Calculated properties

Q: What does r2SCAN+rVV10 give for the (111) surface of RbReO4 (Pnma)?
A: The surface energy per unit area is 0.30 J/m2.